Relaxed structures from a DFT study of C on O's site next to interstitial H in Al2O3 (R-3c)

They can include metastable forms and reference structures, such as a clean host or a free molecule. Learned potentials proposed many of the starting structures, and made any amorphous part.

A periodic cell (Al76CHO113, charge +3), relaxed in HSE06:
191
Lattice="4.7596 10.9917 -4.3321 7.1393 -9.6178 -4.3321 -11.8989 -1.374 -4.3321" pbc="T T T"
Al 0.016 0.002 -11.064
Al 0.012 -2.757 -10.586
Al -2.376 1.38 -10.586
Al 2.391 1.369 -10.571
O -3.112 -5.395 -9.758
O -0.921 -4.135 -9.765
O -3.111 -2.867 -9.758
O 1.66 -2.86 -9.753
O 6.268 0.007 -9.782
O -0.927 4.121 -9.763
O -3.116 5.382 -9.754
O -0.721 -1.257 -9.749
O 4.054 -1.257 -9.75
O -3.299 0.002 -9.74
O 1.461 0.001 -9.742
O -0.734 1.257 -9.723
O 4.049 1.262 -9.736
O 1.653 2.846 -9.739
O -3.11 2.853 -9.74
Al -2.377 -1.384 -8.989
Al -4.766 -5.5 -8.918
Al 0.005 -5.491 -8.912
Al 2.393 -1.375 -8.913
Al 7.13 -1.384 -8.892
Al -4.767 2.762 -8.924
Al 0.008 2.758 -8.921
Al 4.741 2.759 -8.876
Al -2.398 6.863 -8.917
Al -2.379 -4.162 -8.455
Al -2.382 4.15 -8.454
Al -4.752 -8.241 -8.41
Al 2.381 -4.116 -8.436
Al -4.762 -0.008 -8.417
Al 0.015 -0.005 -8.422
Al 4.756 0.01 -8.41
Al 2.376 4.109 -8.418
Al -4.74 8.247 -8.408
Al 9.511 0.007 -8.314
O -1.597 -2.678 -7.651
O -3.838 -9.624 -7.586
O -6.408 -8.364 -7.588
O -1.66 -8.355 -7.569
O -4.029 -6.764 -7.585
O 0.717 -6.752 -7.575
O -6.22 -5.499 -7.594
O -1.458 -5.502 -7.58
O 3.31 -5.492 -7.598
O -4.034 -4.249 -7.613
O 0.743 -4.248 -7.59
O 5.491 -4.221 -7.585
O -6.416 -2.631 -7.58
O 3.113 -2.635 -7.589
O 7.87 -2.635 -7.584
O 0.932 -1.377 -7.587
O 5.687 -1.363 -7.588
O 10.451 -1.372 -7.575
O -6.409 -0.118 -7.566
O 3.109 -0.111 -7.582
O 7.861 -0.108 -7.563
O 0.707 1.481 -7.553
O 5.49 1.487 -7.571
O 10.253 1.491 -7.565
O -6.208 2.734 -7.586
O 3.296 2.747 -7.568
O 8.063 2.745 -7.579
O -1.433 2.798 -7.604
O -4.022 3.992 -7.583
O 0.733 4.009 -7.575
O 5.483 4.012 -7.561
O -6.404 5.606 -7.588
O -1.647 5.619 -7.595
O 3.105 5.609 -7.58
O -3.824 6.872 -7.585
O 0.925 6.875 -7.59
O -6.403 8.133 -7.586
O -1.62 8.148 -7.592
O -4.017 9.734 -7.566
O -3.815 -1.381 -7.546
O -1.683 -0.126 -7.534
O -4.004 1.432 -7.52
Al -2.313 1.467 -6.865
Al -7.14 -6.869 -6.756
Al -4.773 -2.784 -6.786
Al 0.065 -2.777 -6.757
Al 9.522 -2.763 -6.752
Al -2.387 -6.87 -6.729
Al 2.351 -6.808 -6.713
Al 4.762 -2.739 -6.745
Al -7.155 1.37 -6.746
Al 2.384 1.371 -6.741
Al 7.13 1.381 -6.726
Al -4.755 5.496 -6.748
Al -0.006 5.494 -6.742
Al 4.762 5.496 -6.733
Al -2.374 9.61 -6.723
Al -2.309 -1.568 -6.438
Al -4.762 -5.514 -6.279
Al -0.018 -5.502 -6.255
Al -7.139 -1.374 -6.258
Al 2.399 -1.377 -6.269
Al 7.131 -1.379 -6.253
Al -9.526 2.74 -6.257
Al -4.779 2.76 -6.279
Al 0.014 2.764 -6.261
Al 2.38 6.823 -6.251
Al -2.368 6.874 -6.266
Al 7.134 6.87 -6.262
Al 2.354 -9.524 -6.157
Al 4.756 -5.477 -6.238
Al 4.757 2.75 -6.239
O 6.384 -8.173 -5.458
O -3.302 -2.858 -5.5
O -0.712 -1.5 -5.469
O 4.025 -9.747 -5.406
O 1.629 -8.09 -5.378
O -0.932 -6.869 -5.404
O 3.832 -6.868 -5.418
O -3.12 -5.631 -5.416
O 1.642 -5.592 -5.414
O 6.409 -5.625 -5.411
O -5.508 -4.019 -5.444
O -0.728 -4.007 -5.415
O 4.026 -4.004 -5.418
O -8.048 -2.748 -5.417
O 1.461 -2.74 -5.41
O 6.212 -2.75 -5.423
O -10.185 -1.481 -5.396
O -5.452 -1.469 -5.394
O 4.035 -1.481 -5.418
O -7.847 0.115 -5.394
O 1.656 0.108 -5.422
O 6.42 0.111 -5.396
O -10.45 1.348 -5.422
O -1.037 1.326 -5.419
O -5.686 1.395 -5.42
O 3.831 1.375 -5.407
O -7.872 2.632 -5.415
O -3.129 2.582 -5.426
O 1.628 2.616 -5.392
O 6.418 2.634 -5.396
O -5.483 4.233 -5.423
O -0.742 4.222 -5.418
O 4.025 4.233 -5.406
O -3.3 5.5 -5.433
O 1.449 5.479 -5.416
O 6.212 5.502 -5.414
O -0.723 6.754 -5.421
O 4.028 6.765 -5.415
O 1.662 8.329 -5.385
O 6.412 8.372 -5.428
O 3.865 9.657 -5.409
Al 0.026 -0.009 -4.651
Al 4.755 -8.235 -4.561
Al -2.373 -4.176 -4.579
Al 2.382 -4.118 -4.573
H -2.431 -1.494 -4.623
Al 4.756 0.002 -4.576
Al 2.377 4.112 -4.566
Al -2.374 4.19 -4.571
Al 4.78 8.231 -4.56
Al -9.496 0.011 -4.544
Al -4.937 0.065 -4.525
C -2.921 -0.61 -4.299
Al -4.787 -2.841 -4.172
Al 2.371 -6.861 -4.067
Al 0.003 -2.766 -4.092
Al 4.757 -2.749 -4.101
Al -7.185 1.415 -4.078
Al 2.37 1.365 -4.092
Al -2.463 1.582 -4.051
Al 0.009 5.497 -4.086
Al 4.756 5.49 -4.09
O -1.872 -0.065 -3.458
O -3.872 -1.242 -3.357
O 3.102 -2.856 -3.257
O 0.622 1.217 -3.264
O 3.107 5.371 -3.253
O 3.106 -5.381 -3.248
O 0.92 -4.118 -3.246
O -1.656 -2.839 -3.241
O 0.647 -1.222 -3.242
O -6.211 0.012 -3.217
O 3.285 0 -3.245
O -4.092 1.304 -3.226
O 3.089 2.841 -3.24
O -1.647 2.905 -3.235
O 0.917 4.112 -3.248
Al 2.397 -1.389 -2.411
Al -0.002 2.757 -2.393
Al -2.329 -1.475 -2.194
Al 0.13 0.01 -1.827

A periodic cell (Al76CHO113, charge +2, net moment 1 μB), relaxed in HSE06:
191
Lattice="4.7596 10.9917 -4.3321 7.1393 -9.6178 -4.3321 -11.8989 -1.374 -4.3321" pbc="T T T"
Al 0.007 -0.005 -11.076
Al 0.013 -2.761 -10.601
Al -2.373 1.375 -10.59
Al 2.381 1.371 -10.57
O -3.107 -5.397 -9.751
O -0.916 -4.139 -9.77
O -3.101 -2.869 -9.756
O 1.655 -2.867 -9.754
O -0.715 -1.265 -9.765
O -0.923 4.12 -9.755
O 4.033 -1.267 -9.739
O -3.29 -0.002 -9.739
O 1.461 -0.007 -9.749
O 6.205 0.001 -9.712
O -0.726 1.254 -9.741
O 4.025 1.26 -9.723
O -3.105 2.849 -9.74
O 1.65 2.852 -9.742
O -3.113 5.377 -9.749
Al -2.363 -1.383 -8.983
Al -4.759 -5.501 -8.903
Al 0.01 -5.497 -8.909
Al 2.389 -1.384 -8.907
Al 7.127 -1.385 -8.886
Al 0.006 2.75 -8.916
Al 4.747 2.749 -8.877
Al -4.755 2.756 -8.909
Al -2.394 6.857 -8.906
Al -4.752 -8.239 -8.409
Al -2.376 -4.16 -8.449
Al 2.388 -4.125 -8.431
Al -4.74 -0.011 -8.399
Al 0.03 -0.004 -8.434
Al 4.762 0.002 -8.398
Al 9.513 0.001 -8.392
Al -2.378 4.132 -8.439
Al 2.381 4.112 -8.416
Al -4.743 8.238 -8.411
O -1.579 -2.686 -7.651
O -3.843 -9.625 -7.59
O -6.406 -8.366 -7.588
O -1.664 -8.355 -7.572
O -4.028 -6.761 -7.58
O 0.719 -6.755 -7.568
O -6.215 -5.497 -7.579
O -1.454 -5.505 -7.581
O 3.313 -5.498 -7.583
O 0.751 -4.255 -7.588
O -4.026 -4.243 -7.592
O 5.498 -4.223 -7.579
O -6.401 -2.634 -7.565
O 3.119 -2.643 -7.58
O 7.874 -2.638 -7.578
O 0.945 -1.382 -7.592
O 5.689 -1.374 -7.565
O 10.45 -1.372 -7.598
O -6.396 -0.123 -7.559
O -1.638 -0.133 -7.567
O 3.116 -0.116 -7.571
O 7.87 -0.11 -7.572
O 0.735 1.483 -7.577
O 5.49 1.487 -7.553
O 10.252 1.482 -7.587
O -6.199 2.725 -7.573
O 3.304 2.75 -7.565
O 8.067 2.739 -7.575
O -1.434 2.774 -7.603
O -4.023 3.988 -7.582
O 0.736 4.011 -7.573
O 5.489 4.01 -7.558
O -6.406 5.603 -7.591
O -1.652 5.608 -7.583
O 3.109 5.607 -7.576
O -3.842 6.858 -7.586
O 0.92 6.86 -7.576
O -6.413 8.132 -7.606
O -1.675 8.129 -7.572
O -4.032 9.729 -7.564
O -3.789 -1.382 -7.54
O -3.983 1.43 -7.502
Al 0.082 -2.785 -6.755
Al 9.529 -2.759 -6.753
Al -2.289 1.419 -6.798
Al -7.136 -6.871 -6.745
Al -2.386 -6.87 -6.727
Al 2.351 -6.833 -6.699
Al -4.754 -2.771 -6.737
Al 4.767 -2.746 -6.731
Al -7.14 1.36 -6.73
Al 2.394 1.372 -6.74
Al 7.14 1.372 -6.721
Al -4.76 5.484 -6.747
Al -0.006 5.495 -6.734
Al 4.762 5.495 -6.733
Al -2.4 9.609 -6.704
Al -2.256 -1.557 -6.431
Al -4.759 -5.503 -6.259
Al -0.013 -5.508 -6.251
Al 2.408 -1.378 -6.262
Al -9.518 2.737 -6.254
Al -4.763 2.738 -6.261
Al 0.032 2.772 -6.265
Al 2.378 6.839 -6.251
Al -2.38 6.875 -6.261
Al 7.137 6.866 -6.257
Al 2.345 -9.603 -6.176
Al 4.757 -5.482 -6.235
Al -7.128 -1.379 -6.246
Al 7.14 -1.382 -6.248
Al 4.77 2.747 -6.234
O 6.385 -8.177 -5.467
O -3.281 -2.837 -5.47
O -0.673 -1.517 -5.474
O 3.823 9.652 -5.477
O 4.033 -9.733 -5.433
O 1.639 -8.121 -5.376
O -0.927 -6.875 -5.402
O 3.835 -6.868 -5.407
O -3.112 -5.627 -5.411
O 1.645 -5.605 -5.406
O 6.413 -5.625 -5.405
O -5.495 -4.011 -5.41
O -0.719 -4.016 -5.416
O 4.035 -4.008 -5.408
O -8.051 -2.754 -5.413
O 6.221 -2.754 -5.41
O 1.479 -2.749 -5.411
O -10.188 -1.485 -5.397
O -5.452 -1.475 -5.385
O 4.044 -1.484 -5.406
O -7.851 0.108 -5.396
O 1.667 0.109 -5.42
O 6.433 0.107 -5.388
O -10.448 1.348 -5.419
O -5.666 1.366 -5.388
O -0.932 1.401 -5.444
O 3.844 1.372 -5.399
O -7.863 2.626 -5.411
O -3.104 2.649 -5.421
O 1.653 2.623 -5.396
O 6.43 2.631 -5.385
O -5.479 4.224 -5.419
O -0.727 4.238 -5.414
O 4.036 4.231 -5.4
O -3.303 5.505 -5.424
O 1.458 5.484 -5.407
O 6.217 5.497 -5.409
O -0.728 6.757 -5.413
O 4.029 6.761 -5.422
O 1.653 8.336 -5.393
O 6.406 8.369 -5.434
H -3.019 -1.294 -4.806
C -2.758 -0.242 -4.82
Al 0.024 0.009 -4.658
Al 4.756 -8.244 -4.567
Al -2.374 -4.16 -4.571
Al 2.386 -4.125 -4.567
Al 4.771 0.001 -4.565
Al 2.387 4.114 -4.563
Al -2.363 4.203 -4.573
Al 4.76 8.24 -4.586
Al -9.496 0.007 -4.543
Al -4.9 0.013 -4.442
Al 2.376 -6.873 -4.065
Al -4.804 -2.797 -4.074
Al -0.006 -2.759 -4.095
Al 4.767 -2.747 -4.087
Al -7.172 1.402 -4.072
Al 2.38 1.365 -4.09
Al -2.498 1.619 -4.062
Al 0.018 5.496 -4.084
Al 4.765 5.485 -4.087
O -1.867 -0.095 -3.687
O 3.108 -2.86 -3.251
O -1.678 -2.846 -3.267
O 0.637 1.216 -3.257
O 3.108 -5.385 -3.243
O 0.92 -4.116 -3.245
O -4.124 -1.313 -3.165
O 0.654 -1.222 -3.248
O -6.26 0.02 -3.198
O 3.294 -0.003 -3.242
O -4.084 1.299 -3.206
O 3.101 2.84 -3.233
O -1.641 2.904 -3.228
O 0.924 4.109 -3.244
O 3.114 5.369 -3.249
Al 2.398 -1.389 -2.413
Al 0.004 2.75 -2.393
Al -2.456 -1.45 -2.34
Al 0.125 -0.006 -1.83

A periodic cell (Al76CHO113, charge +1), relaxed in HSE06:
191
Lattice="4.7596 10.9917 -4.3321 7.1393 -9.6178 -4.3321 -11.8989 -1.374 -4.3321" pbc="T T T"
Al -0.003 0.006 -11.07
Al -0.008 -2.734 -10.591
Al -2.391 1.37 -10.574
Al 2.372 1.37 -10.588
O 1.652 -2.837 -9.757
O 4.035 -1.254 -9.76
O 1.455 0.004 -9.751
O 6.222 0.008 -9.761
O 4.04 1.268 -9.772
O -3.117 5.368 -9.751
O -3.09 -5.392 -9.744
O -0.916 -4.121 -9.749
O -3.106 -2.862 -9.745
O -0.736 -1.258 -9.741
O -3.321 0.014 -9.701
O -0.737 1.257 -9.742
O -3.155 2.821 -9.688
O 1.648 2.856 -9.744
O -0.942 4.097 -9.741
Al -4.857 2.828 -8.984
Al -4.749 -5.498 -8.904
Al 0.004 -5.489 -8.905
Al -2.381 -1.38 -8.891
Al 2.384 -1.362 -8.913
Al 7.144 -1.371 -8.912
Al -0.004 2.731 -8.9
Al 4.761 2.748 -8.914
Al -2.381 6.856 -8.911
Al -4.797 -0.078 -8.465
Al -4.761 -8.246 -8.412
Al -2.374 -4.128 -8.424
Al 2.393 -4.107 -8.418
Al -0.006 -0.005 -8.421
Al 4.761 -0.002 -8.436
Al 9.523 0.001 -8.417
Al -2.375 4.104 -8.42
Al 2.371 4.113 -8.424
Al -4.756 8.257 -8.436
O -6.483 -0.163 -7.699
O -6.227 2.831 -7.691
O -3.835 -9.619 -7.582
O -6.42 -8.358 -7.562
O -1.68 -8.352 -7.577
O -4.032 -6.765 -7.573
O 0.766 -6.796 -7.64
O -6.215 -5.506 -7.581
O -1.441 -5.515 -7.592
O 3.313 -5.496 -7.588
O -4.024 -4.25 -7.583
O 0.737 -4.248 -7.583
O 5.5 -4.231 -7.584
O -6.413 -2.657 -7.588
O -1.641 -2.646 -7.58
O 3.117 -2.632 -7.591
O 7.876 -2.633 -7.581
O -3.844 -1.397 -7.575
O 0.926 -1.378 -7.589
O 5.687 -1.375 -7.595
O 10.445 -1.368 -7.576
O -1.658 -0.116 -7.569
O 3.11 -0.111 -7.596
O 7.873 -0.109 -7.581
O 0.723 1.482 -7.582
O 5.487 1.489 -7.59
O 10.239 1.487 -7.565
O -1.489 2.714 -7.564
O 3.301 2.746 -7.597
O 8.058 2.746 -7.571
O -4.037 4.012 -7.591
O 0.714 4.001 -7.584
O 5.491 4.008 -7.59
O -6.409 5.633 -7.596
O -1.658 5.598 -7.58
O 3.106 5.604 -7.596
O -3.832 6.885 -7.595
O 0.925 6.856 -7.58
O -6.407 8.146 -7.585
O -1.646 8.126 -7.584
O -4.015 9.745 -7.601
O -4.213 1.283 -7.222
Al -7.117 1.446 -6.858
Al 7.133 1.37 -6.758
Al 4.755 5.505 -6.772
Al -2.364 9.624 -6.758
Al -7.145 -6.866 -6.743
Al -2.391 -6.862 -6.726
Al 2.402 -6.878 -6.747
Al -4.76 -2.775 -6.735
Al 0.018 -2.757 -6.742
Al 4.766 -2.748 -6.747
Al 9.523 -2.743 -6.736
Al 2.378 1.37 -6.749
Al -0.002 5.491 -6.737
Al -4.768 5.569 -6.75
Al -2.335 1.331 -6.633
Al -4.765 -5.517 -6.256
Al 0.005 -5.497 -6.258
Al -7.153 -1.41 -6.279
Al 2.379 -1.377 -6.27
Al 7.146 -1.386 -6.269
Al -9.501 2.751 -6.268
Al 0.009 2.752 -6.253
Al 4.746 2.75 -6.272
Al -2.368 6.877 -6.259
Al 2.374 6.873 -6.263
Al 7.142 6.895 -6.289
Al 2.401 -9.612 -6.237
Al 4.776 -5.499 -6.248
Al -2.347 -1.416 -6.249
H -5.722 0.267 -6.18
Al -4.692 2.954 -6.237
C -5.23 1.17 -5.927
O 6.195 5.55 -5.471
O 4.042 -9.732 -5.401
O 1.657 -8.133 -5.422
O 6.425 -8.125 -5.397
O -0.914 -6.875 -5.434
O 3.846 -6.872 -5.409
O -3.109 -5.62 -5.417
O 1.656 -5.62 -5.434
O 6.426 -5.609 -5.405
O -5.488 -4.045 -5.413
O -0.725 -4.019 -5.424
O 4.038 -4.017 -5.42
O -8.062 -2.758 -5.422
O -3.294 -2.773 -5.415
O 1.471 -2.758 -5.432
O 6.223 -2.754 -5.42
O -10.233 -1.478 -5.42
O -5.479 -1.546 -5.411
O -0.696 -1.504 -5.417
O 4.029 -1.499 -5.431
O -7.789 0.143 -5.42
O 1.656 0.107 -5.421
O 6.405 0.097 -5.446
O -10.413 1.378 -5.418
O -0.883 1.384 -5.385
O 3.824 1.369 -5.443
O -7.793 2.615 -5.435
O 1.656 2.637 -5.423
O 6.411 2.641 -5.399
O -3.056 2.665 -5.403
O -0.714 4.241 -5.413
O 4.021 4.248 -5.445
O -5.496 4.298 -5.414
O -3.301 5.502 -5.425
O 1.462 5.499 -5.419
O -0.722 6.76 -5.418
O 4.022 6.778 -5.425
O 1.658 8.357 -5.412
O 6.411 8.367 -5.427
O 3.845 9.625 -5.406
O -2.948 0.042 -5.327
Al 4.768 -8.244 -4.561
Al -2.372 -4.134 -4.575
Al 2.383 -4.128 -4.593
Al -9.513 -0.002 -4.586
Al 0.02 -0.014 -4.563
Al 4.733 -0.023 -4.61
Al -2.351 4.142 -4.559
Al 2.378 4.124 -4.589
Al 4.765 8.264 -4.577
Al -4.603 -0.075 -4.52
Al 2.384 -6.873 -4.099
Al -4.76 -2.783 -4.095
Al 4.766 -2.762 -4.098
Al 0.005 -2.749 -4.102
Al 2.381 1.372 -4.103
Al 0.015 5.501 -4.091
Al 4.722 5.554 -4.13
Al -7.218 1.363 -4.031
Al -2.326 1.382 -4.037
O 3.11 -5.391 -3.254
O 0.924 -4.119 -3.277
O -1.645 -2.864 -3.252
O 3.111 -2.865 -3.259
O 0.735 -1.267 -3.253
O -6.182 0.028 -3.298
O 3.287 -0.012 -3.254
O 3.116 2.871 -3.273
O -4.014 -1.293 -3.229
O -1.422 0 -3.213
O -3.977 1.248 -3.219
O 0.746 1.265 -3.24
O -1.626 2.872 -3.227
O 0.936 4.126 -3.249
O 3.11 5.391 -3.25
Al -2.354 -1.383 -2.392
Al 2.374 -1.379 -2.419
Al 0.025 2.754 -2.397
Al 0.01 0.008 -1.918

A periodic cell (Al76CHO113, charge +2, net moment 1 μB), relaxed in HSE06:
191
Lattice="4.7596 10.9917 -4.3321 7.1393 -9.6178 -4.3321 -11.8989 -1.374 -4.3321" pbc="T T T"
Al 0.02 -0.001 -11.078
Al 0.023 -2.766 -10.612
Al -2.384 1.363 -10.569
Al 2.389 1.367 -10.59
O 1.659 -2.855 -9.76
O -0.675 -1.273 -9.761
O 4.047 -1.262 -9.769
O 1.466 0 -9.751
O 4.049 1.26 -9.766
O -3.116 -5.372 -9.749
O -0.938 -4.104 -9.738
O -3.142 -2.824 -9.69
O -3.323 -0.044 -9.678
O 6.225 -0.005 -9.749
O -0.738 1.235 -9.723
O -3.118 2.843 -9.731
O 1.649 2.845 -9.746
O -0.933 4.091 -9.732
O -3.108 5.374 -9.742
Al -2.261 -1.379 -8.995
Al -4.772 -5.517 -8.916
Al -0.006 -5.488 -8.903
Al 2.387 -1.376 -8.922
Al 7.142 -1.38 -8.898
Al 0 2.726 -8.892
Al 4.752 2.749 -8.906
Al -4.769 2.769 -8.901
Al -2.39 6.863 -8.9
Al -4.842 0.068 -8.482
Al -4.759 -8.26 -8.415
Al -2.387 -4.135 -8.43
Al 2.369 -4.12 -8.425
Al 0.008 0.001 -8.414
Al 4.753 -0.005 -8.434
Al 9.524 -0.004 -8.411
Al -2.378 4.115 -8.413
Al 2.373 4.105 -8.421
Al -4.756 8.251 -8.43
O -6.509 -0.067 -7.658
O -1.607 8.177 -7.652
O -3.827 -9.625 -7.581
O -6.41 -8.37 -7.562
O -1.638 -8.364 -7.59
O -4.029 -6.782 -7.574
O 0.728 -6.749 -7.567
O -6.219 -5.51 -7.572
O -1.466 -5.497 -7.584
O 3.3 -5.488 -7.575
O -4.032 -4.29 -7.595
O 0.706 -4.223 -7.587
O 5.485 -4.228 -7.581
O -6.473 -2.682 -7.617
O -1.757 -2.6 -7.567
O 3.095 -2.636 -7.596
O 7.869 -2.63 -7.568
O 0.894 -1.382 -7.582
O 5.68 -1.371 -7.579
O 10.439 -1.374 -7.566
O -1.737 -0.162 -7.576
O 3.096 -0.121 -7.601
O 7.868 -0.116 -7.568
O -4.065 1.467 -7.555
O 0.715 1.474 -7.576
O 5.482 1.475 -7.582
O -1.467 2.734 -7.571
O 3.297 2.737 -7.59
O 8.064 2.732 -7.558
O -6.223 2.757 -7.579
O -4.032 4.01 -7.575
O 0.722 3.995 -7.576
O 5.482 4.001 -7.578
O -6.406 5.61 -7.584
O -1.647 5.615 -7.578
O 3.109 5.594 -7.58
O 0.939 6.832 -7.554
O -3.817 6.884 -7.588
O -6.403 8.129 -7.593
O -4.012 9.731 -7.597
O 10.244 1.474 -7.549
O -4.255 -1.288 -7.134
Al -4.887 -3.004 -6.759
Al 4.746 -2.749 -6.758
Al -7.187 1.421 -6.752
Al 2.372 1.363 -6.751
Al 7.125 1.363 -6.762
Al -2.362 9.622 -6.756
Al -7.155 -6.886 -6.733
Al -2.369 -6.886 -6.739
Al 2.379 -6.837 -6.707
Al -0.019 -2.751 -6.734
Al 9.522 -2.756 -6.746
Al -2.394 1.377 -6.725
Al -4.751 5.509 -6.741
Al -0.002 5.472 -6.718
Al 4.756 5.488 -6.738
Al -7.286 -1.393 -6.38
Al -0.008 -5.5 -6.258
Al 2.355 -1.386 -6.274
Al 7.128 -1.383 -6.255
Al -9.539 2.756 -6.257
Al 4.741 2.751 -6.269
Al -2.374 6.859 -6.251
Al 7.138 6.857 -6.258
Al 2.392 -9.616 -6.172
Al -4.755 -5.594 -6.248
Al 4.76 -5.498 -6.249
Al -2.371 -1.391 -6.167
Al -0.003 2.745 -6.249
Al -4.758 2.786 -6.249
Al 2.383 6.86 -6.239
C -5.147 -1.142 -6.002
H -5.407 -0.088 -6.015
O 4.041 -9.735 -5.39
O 1.651 -8.133 -5.4
O 6.413 -8.136 -5.4
O -0.929 -6.874 -5.419
O 3.836 -6.862 -5.387
O -3.116 -5.627 -5.41
O 1.64 -5.611 -5.41
O 6.409 -5.617 -5.406
O -5.493 -4.037 -5.404
O -0.744 -4.011 -5.427
O 4.016 -4.019 -5.416
O -8.05 -2.75 -5.437
O -3.325 -2.787 -5.379
O 1.44 -2.756 -5.419
O 6.206 -2.758 -5.414
O -10.236 -1.489 -5.423
O -0.732 -1.495 -5.402
O 4.009 -1.504 -5.446
O -7.836 0.097 -5.439
O 1.64 0.105 -5.427
O 6.405 0.107 -5.389
O -10.437 1.371 -5.411
O -0.912 1.369 -5.411
O 3.817 1.366 -5.442
O -5.666 1.46 -5.353
O -7.881 2.638 -5.416
O -3.103 2.641 -5.404
O 1.645 2.634 -5.417
O 6.406 2.646 -5.43
O -0.731 4.234 -5.41
O 4.025 4.23 -5.413
O -5.497 4.255 -5.413
O -3.304 5.497 -5.419
O 1.454 5.492 -5.401
O 6.21 5.496 -5.413
O -0.728 6.763 -5.417
O 4.03 6.757 -5.409
O 1.651 8.357 -5.412
O 6.417 8.351 -5.42
O 3.841 9.617 -5.406
O -3.062 0.138 -5.35
Al 4.766 -8.239 -4.554
Al -2.363 -4.163 -4.557
Al 2.358 -4.131 -4.574
Al -9.51 -0.001 -4.575
Al 0.01 -0.008 -4.563
Al 4.717 -0.023 -4.647
Al -2.383 4.136 -4.567
Al 2.374 4.12 -4.572
Al 4.766 8.244 -4.579
Al -4.641 0.176 -4.392
Al 2.378 -6.876 -4.071
Al -0.006 -2.761 -4.085
Al 4.72 -2.794 -4.123
Al -7.135 1.393 -4.089
Al -2.306 1.41 -4.067
Al 2.354 1.383 -4.112
Al -0.001 5.495 -4.079
Al 4.752 5.501 -4.095
Al -4.675 -2.803 -4.023
O 3.089 -2.878 -3.258
O -4.023 -1.249 -3.256
O -6.173 0.003 -3.285
O 3.253 -0.026 -3.291
O 3.083 2.862 -3.254
O 3.099 -5.393 -3.238
O 0.911 -4.132 -3.25
O -1.657 -2.869 -3.244
O 0.712 -1.272 -3.249
O -1.446 0.002 -3.23
O -3.966 1.306 -3.172
O 0.724 1.26 -3.245
O -1.634 2.879 -3.235
O 0.918 4.127 -3.238
O 3.109 5.383 -3.244
Al -2.356 -1.378 -2.388
Al 2.338 -1.41 -2.42
Al 0.01 2.75 -2.394
Al 0.003 0.005 -1.915
